Simulation summary

Sn₂Co₂₁B₆ [Fm3̄m], palladium dissolved at low concentration by r2SCAN => heat of solution of Pd 0.03 eV, heat of solution of Pd at saturation 1.04 eV, change of volume by one atom of Pd 4.6 Å³
Ru₅Si₃ [Pbam], palladium dissolved at low concentration by r2SCAN => heat of solution of Pd -0.28 eV, heat of solution of Pd at saturation 0.09 eV, change of volume by one atom of Pd 1.7 Å³
Zr₅ScN₆ [C2/m], palladium dissolved at low concentration by PBEsol => heat of solution of Pd 2.00 eV, heat of solution of Pd at saturation 2.21 eV, change of volume by one atom of Pd 2.4 Å³
Ta5N6 [P63/mcm], dilute Pd solute by r2SCAN => heat of solution of Pd 1.45 eV, heat of solution of Pd at saturation 1.60 eV, change of volume by one atom of Pd 3.7 Å³
Ta₄C₂N [R3̄m], palladium dissolved at low concentration by r2SCAN => heat of solution of Pd 1.62 eV, heat of solution of Pd at saturation 2.05 eV, change of volume by one atom of Pd -0.5 Å³